Calculated properties

compound; symmetry; system; functional; remark; result
Cu2ZnGeS3Te; Cm, monoclinic; -; PBEsol; -; energy of formation -0.37 eV per atom
Al7P4As3; R3m, rhombohedral; -; PET-OMAD-S (machine-learned potential); -; energy of formation -0.50 eV per atom
Rb2K2Sr3CaSb4; Fmm2, orthorhombic; -; PBEsol; -; volume 42.5 Å³ per atom
In2GaN3; Cmc21, orthorhombic; -; HSEsol; -; theoretical smallest direct gap 1.159 eV
Rh2CuAl; P4mm, tetragonal; -; HSE06; -; energy of formation -0.41 eV per atom
Ba2Rh2Zn; Immm, orthorhombic; -; PET-OMat-S (machine-learned potential); -; volume 25.8 Å³ per atom
Li2LaAlO4; I-42m, tetragonal; biaxial ε∥ = +0.8%, (110) plane; r2SCAN; -; strain normal to the (110) plane -0.701 %
RbYIn2Br6; R3, rhombohedral; at the lattice parameters of RbYIn2Cl6; r2SCAN; without LO-TO splitting; top optical phonon 197 cm⁻¹